Calculated properties

When the reaction Ga-O + NH3 → Ga-NH2 + H-O of one molecule with one Ga-O bond in Ga2O3 in non-crystalline form (product state for one 1.78 Å Ga–O bond chosen for a low-energy transition state, attacked Ga bonded to 4 O, leaving O bonded to 2 Ga with a bond angle of 140°) is calculated with r²SCAN+rVV10 (remark: a learned potential made the glass; other bonds change too; the attacked bond doesn't fully break), the net charge on the attacked Ga by Bader partitioning is 1.93 e, the QTAIM charge of the leaving O atom is -1.32 e, the Bader charge on the N atom of the molecule is -1.36 e and the net Bader charge on the transferring H is 0.64 e.
We ran optB88-vdW//rev-vdW-DF2 on the step CH3CH2OH* → CH2CH2OH* + H* on hfac-precovered Ru(0001) (1.3 hfac/nm²) (1.59 nm² cell, hfac: hexafluoroacetylacetonate) (remark: the same calculation in rev-vdW-DF2 missed its lab check on clean surfaces' barriers) and found that its activation energy (Ea) relative to the adsorbed reactant state is 0.88 eV and its Ea,rev (from separately adsorbed products) is 0.86 eV.
We ran r²SCAN+rVV10//rev-vdW-DF2 on CHOH on the (111) face of rhodium precovered by N,N′-dimethylacetamidinate at 2.5 per nm² (1.57 nm² cell, Me-amd: N,N'-dimethylacetamidinate) (remark: the same calculation in rev-vdW-DF2 missed its lab check on clean surfaces; the slab's lower magnetic state isn't used; the clean surface's cell may differ in width) and found that its adsorption energy relative to that on the clean surface (positive = destabilized) is -0.07 eV.
When the wet-etch step in which aqueous OH⁻ breaks the Si-O bond of the SiO2 cluster model SiF3-OSiH3 (extra explicit waters: 6, etchant: 1 M, mechanism: associative) is calculated with PBE0-D3(BJ)/SMD//B3LYP-D4 (remark: this method missed its lab check; in ωB97M-V/SMD it lies below a neighboring minimum, so is no barrier from that side), the Gibbs energy ΔG of transition state 3 (involving 2 hydrogen transfers) at 25 °C referenced to the reactants at infinite separation is -23.6 kJ/mol and the ΔG‡ of TS4 (H transfer) measured from the separated reactants at 25 °C is -25.8 kJ/mol.
We ran r²SCAN+rVV10 on r²SCAN geometries on one impact of a neutral 35 eV Ar atom on bare TiN(100) (incident along the normal, on a line that passes 1.08 Å from N at the top and 1.12 Å from Ti 0.2 Å below the top, slab at 0 K, at the moment of the greatest force on the projectile) (remark: not checked against measurements; one trajectory, not a mean) and found that its potential energy relative to the slab at rest and the projectile at infinity is 17.75 eV.
We ran r2SCAN meta-GGA on the recoil ejection of SiH2 from the surface of (110) face of silicon with every top atom singly terminated by hydrogen and a subsequent HCl loading of 0.8 nm⁻² (surface-normal impulse toward the vacuum on all of SiH2, linked to the slab by 2 Si–Si bonds, its Si located 1.36 Å below the uppermost atom, 1.25 nm² cell at 0 K) (remark: this method missed its lab check on differences between elements' cohesive energies) and found that its unrelaxed removal energy of neutral SiH2 (all atoms fixed) is 5.30 eV.
We ran r²SCAN+rVV10//rev-vdW-DF2 on the reaction Sc(MeCp)3* → Sc(cyclo[C(CH2)CHCHCHCH])(MeCp)2* + H* on Al/Sc-terminated Al3Sc(111) precovered with 2.0 (MeCp) per nm² (lateral cell area: 2.03 nm²) (remark: the same calculation in rev-vdW-DF2 missed its lab check on clean surfaces' barriers; the surface itself rearranges) and found that its activation energy (Ea) relative to the adsorbed reactant state is 1.05 eV and its ETS(covered) − ETS(clean), both relative to the gas phase is 0.38 eV.
When interstitial O in amorphous In-Ga-Zn oxide (In:Ga:Zn = 1:2:1) (at a site where it rests at charge 0 as a peroxide ion, with O bonded to Ga at 1.87 Å, Zn at 2.22 Å, and O bonded to Zn at 1.96 Å, In at 2.15 Å) is calculated with HISS (remark: a learned potential made the glass; not checked against measurements, and a related check on crystals missed; one site in one model; includes a lasting rearrangement of the glass), the (0/2-) transition level below the conduction band is 1.61 eV.
We ran r²SCAN+rVV10 on the reaction Y-O + H2 → Y-H + H-O of one molecule with one Y-O bond in Y2O3 in non-crystalline form (one representative bond of length 2.29 Å between the attacked Y (bound to 6 O) and the departing O (bound to 4 Y, at 99°, 114° and 120° to the bond)) (remark: a learned potential made the glass; the molecule splits at another bond first; the attacked bond doesn't fully break) and found that its computed product-state energy gap of the cell at the Gamma point is 3.90 eV.
We ran HSE06 hybrid DFT on a gallium-for-aluminum substitution adjacent to a lanthanum-for-aluminum substitution (Ga_Al–La_Al) in sapphire (Al2O3) (charge +2, spin 1, about C1 symmetry, nucleus: Al with 6 O at 1.78 to 2.24 Å, 6.63 Å from the atom with the most spin) (remark: the isotropic part lacks core polarization) and found that its ²⁷Al Fermi contact coupling A_iso is -9.98 MHz and its axial part b of the aluminum-27 hyperfine interaction (A∥ = A_iso + 2b) is -0.22 MHz.
We ran r²SCAN ΔSCF on r²SCAN+rVV10 geometries on a surface Zr atom (bonded to 5 O, and to O of the adsorbate; 1.1 Å below the adsorbate-free surface's top heavy atom) beside intact adsorbed CF3COOH on pristine (-111) facet of m-ZrO2 (areal coverage of 0.75 per square nanometer) (remark: its lab check passed, but had no case like this; at best metastable, as a reacted form is lower; a bond of the surface opens; less sure for a transition metal in a compound) and found that its Zr 3d5/2 chemical shift referenced to the substrate's own Zr 3d5/2 line is -0.06 eV, its Zr 3d5/2 XPS shift due to initial-state effects, measured from the substrate's own peak is -0.22 eV and its final-state component of the Zr 3d5/2 CLS (referenced to the substrate line) is 0.16 eV.
When N abstraction from N2O* forming NO* and N* on Ir(111) functionalized with 3.1 acac per nm² (1.61 nm² cell, acac: acetylacetonate) is calculated with rev-vdW-DF2 (remark: this method missed its lab check on clean surfaces' barriers; an adsorbed state may be short-lived; the layer has a lower arrangement that the search missed; the barrier may be far too high, as the path may not begin at the reactant's lowest pose; the search may have missed a lower arrangement of the layer), the activation energy (Ea) relative to the adsorbed reactant state is 0.99 eV.
We ran r²SCAN molecular dynamics on the recoil ejection of Mo from the surface of initially bare Mo(110), then modified (added S: 3.6 per nm²) (kick along the outward normal to the Mo atom, which has 10 Mo-Mo and 1 Mo-S bonds to the surface and lies 1.68 Å below the highest atom, 0.84 nm² cell at 0 K, one trajectory after a recoil of 8.081 eV) and found that its ΔE_pot(t = 14.41 fs) is 1.09 eV, its ΔE_pot(t = 26.91 fs) is 2.28 eV, its ΔE_pot(t = 43.68 fs) is 3.35 eV, its ΔE_pot(t = 62.7 fs) is 4.31 eV, its ΔE_pot(t = 80.9 fs) is 5.18 eV and its ΔE_pot(t = 106.01 fs) is 6.21 eV.
We ran rev-vdW-DF2 on the elementary step CH3N(CH2)CH3* → CH3N(CH2)CH2* + H* on the Al/Cu-terminated η2-CuAl(001) surface, with cell axes ordered b < c < a (remark: not checked against measurements) and found that its surface reaction energy ΔE, each adsorbate in its own cell is 0.01 eV.
When t-phase Hf0.5Zr0.5O2 (P42/nmc) with 12.5% Tm (cation-site basis) and 3.12% compensating O vacancies (O-site basis) (relaxed lattice parameters and positions (zero stress), one Hf14Zr14Tm4O62 SQS, no configurational averaging) is calculated with r²SCAN+rVV10 (remark: this method missed its lab check; the tetragonal cell is distorted, and is tetragonal only on average), the direction-averaged clamped-strain static permittivity is 32.0, the lowest principal low-frequency permittivity at constant strain, electronic plus ionic is 22.7, the middle principal static relative permittivity at fixed strain is 35.4 and the largest principal static dielectric constant at fixed strain is 37.8.
When a Zn atom (bonded to 4 O; 3.53 Å from the defect) at an O vacancy holding one H (charge +1; as H on metal; the missing O was bonded to 4 In; nearest metals In at 1.9 Å, In at 2.4 Å, In at 2.4 Å, In at 2.8 Å and Zn at 3.5 Å) in amorphous In-Zn-O with In:Zn = 2:1 is calculated with LAK on r²SCAN geometries (remark: such values missed their lab check; a learned potential made the glass), the ⁶⁷Zn quadrupole coupling constant (C_Q) is 9.6 MHz.